Simulation summary

gas-phase dissociative ionization e⁻ + PMe2(NEtMe) → PMe(NEtMe) + CH3⁺ + 2 e⁻; ωB97M-V//ωB97X-D3(BJ) (remark: not checked against measurements); 0 K thermochemical threshold energy 12.73 eV
gas-phase dissociative ionization e⁻ + Si(OMe)3(dmae) → Si(OMe)2(dmae)⁺ + OCH3 + 2 e⁻, dmae: 2-dimethylaminoethoxo; B2GP-PLYP-D3(BJ)//ωB97X-D3(BJ) (remark: not checked against measurements); 0 K thermochemical threshold energy 8.91 eV
the gas-phase ion-pair formation e⁻ + Fe(CO)4(N2) → Fe(CO)4⁻ + N2⁺ + e⁻; PBE0-D3(BJ)//ωB97X-D3(BJ) (remark: not checked against measurements; the double hybrid and the other functionals disagree); 0 K thermochemical threshold energy 14.02 eV
the gas-phase dissociative electron attachment e⁻ + ScCl3(py) → ScCl2(py) + Cl⁻, py: pyridine; ωB97M-V//ωB97X-D3(BJ) (remark: not checked against measurements); 0 K thermochemical threshold energy 1.61 eV
gas-phase EI fragmentation Y(OAc)3 + e⁻ → [OAc]⁺ (rearrangement ion) + Y(OAc)2 + 2e⁻; r2SCAN-D4//ωB97X-D3(BJ) (remark: not checked against measurements); 0 K thermochemical threshold energy 13.73 eV
the gas-phase ion-pair formation e⁻ + NbF4(OiPr) → NbF3(OiPr)⁺ + F⁻ + e⁻; B2GP-PLYP-D3(BJ)//ωB97X-D3(BJ) (remark: not checked against measurements); 0 K thermochemical threshold energy 8.81 eV
gas-phase dissociative ionization e⁻ + Fe(dmbd)(CO)3 → Fe(CO)3 + dmbd⁺ + 2 e⁻, dmbd: 2,3-dimethylbutadiene; B2GP-PLYP-D3(BJ)//ωB97X-D3(BJ) (remark: not checked against measurements; the double hybrid and the other functionals disagree; spin-contaminated); 0 K thermochemical threshold energy 12.24 eV
gas-phase dissociative ionization e⁻ + CoCp(py) → Co(py) + Cp⁺ + 2 e⁻, py: pyridine; PBE0-D3(BJ)//ωB97X-D3(BJ) (remark: not checked against measurements); 0 K thermochemical threshold energy 11.77 eV
gas-phase ion-pair formation e⁻ + MnCp(CO)(CNMe) → MnCp(CNMe)⁻ + CO⁺ + e⁻, CNMe: methyl isocyanide; r2SCAN-D4//ωB97X-D3(BJ) (remark: not checked against measurements; a ground state's spin is unsure); 0 K thermochemical threshold energy 15.08 eV
Br-atom loss on electron ionization of gaseous WCl3Br2 (products: WCl3Br⁺ + Br + 2 e⁻); CCSD(T)//ωB97X-D3(BJ) (remark: not checked against measurements; some of this molecule's thresholds have a large triples correction); 0 K thermochemical threshold energy 10.12 eV
the gas-phase dissociative electron attachment e⁻ + S(NEt2)2 → S(NEt2) + NEt2⁻; ωB97M-V//ωB97X-D3(BJ) (remark: not checked against measurements); 0 K thermochemical threshold energy 1.33 eV
gas-phase ion-pair formation e⁻ + Hf(vinyl)(NMe2)3 → Hf(NMe2)3⁺ + C2H3⁻ + e⁻; ωB97M-V//ωB97X-D3(BJ) (remark: not checked against measurements); 0 K thermochemical threshold energy 8.50 eV
gas-phase dissociative ionization e⁻ + Co(CO)(NO)(thf) → Co(CO)(thf)⁺ + NO + 2 e⁻, thf: tetrahydrofuran; ωB97M-V//ωB97X-D3(BJ) (remark: not checked against measurements; the double hybrid and the other functionals disagree; spin-contaminated); 0 K thermochemical threshold energy 7.14 eV
gas-phase dissociative ionization e⁻ + Ti(NMe2)3(OSiH3) → Ti(NMe2)2(OSiH3)⁺ + NMe2 + 2 e⁻; ωB97M-V//ωB97X-D3(BJ) (remark: not checked against measurements); 0 K thermochemical threshold energy 9.42 eV
gas-phase dissociative ionization e⁻ + La(iPr-fmd)3 → La(iPr-fmd)2 + iPr-fmd⁺ (rearranged) + 2 e⁻, iPr-fmd: N,N'-diisopropylformamidinato; PBE0-D3(BJ)//ωB97X-D3(BJ) (remark: not checked against measurements); 0 K thermochemical threshold energy 10.54 eV
gas-phase dissociative ionization e⁻ + HfCl3(SMe) → HfCl3 + SMe⁺ (rearranged) + 2 e⁻; r2SCAN-D4//ωB97X-D3(BJ) (remark: not checked against measurements); 0 K thermochemical threshold energy 11.80 eV
gas-phase dissociative ionization e⁻ + TiCpBr2 → TiBr2 + Cp⁺ + 2 e⁻; CCSD(T)//ωB97X-D3(BJ) (remark: not checked against measurements; some of this molecule's thresholds have a large triples correction); 0 K thermochemical threshold energy 12.67 eV
gas-phase dissociative ionization e⁻ + SiMe3(OtBu) → SiMe2(OtBu) + CH3⁺ + 2 e⁻; CCSD(T)//ωB97X-D3(BJ) (remark: not checked against measurements); 0 K thermochemical threshold energy 13.76 eV
gas-phase dissociative electron attachment e⁻ + Hf(OMe)4(OMe2) → Hf(OMe)3(OMe2)⁻ (as loosely held pieces) + OCH3; PBE0-D3(BJ)//ωB97X-D3(BJ) (remark: not checked against measurements); 0 K thermochemical threshold energy 4.76 eV
gas-phase ion-pair formation e⁻ + HfH(NMe2)2 → HfH(NMe2)⁻ + NMe2⁺ (rearranged) + e⁻; CCSD(T)//ωB97X-D3(BJ) (remark: not checked against measurements); 0 K thermochemical threshold energy 9.50 eV
gas-phase dissociative electron attachment e⁻ + Mg(NEtMe)2 → Mg(NEtMe)⁻ + NEtMe; B2GP-PLYP-D3(BJ)//ωB97X-D3(BJ) (remark: not checked against measurements); 0 K thermochemical threshold energy 1.94 eV
gas-phase ion-pair formation e⁻ + ZnMe(NMe2) → ZnMe⁻ + NMe2⁺ (rearranged) + e⁻; ωB97M-V//ωB97X-D3(BJ) (remark: not checked against measurements); 0 K thermochemical threshold energy 7.90 eV
the gas-phase dissociative electron attachment e⁻ + As(NH2)(NHtBu)2 → As(NH2)(NHtBu)⁻ + NHtBu; ωB97M-V//ωB97X-D3(BJ) (remark: not checked against measurements); 0 K thermochemical threshold energy 2.02 eV
the gas-phase dissociative electron attachment e⁻ + AsH2(hmds) → AsH(hmds)⁻ + H, hmds: bis(trimethylsilyl)amido; B2GP-PLYP-D3(BJ)//ωB97X-D3(BJ) (remark: not checked against measurements); 0 K thermochemical threshold energy 1.50 eV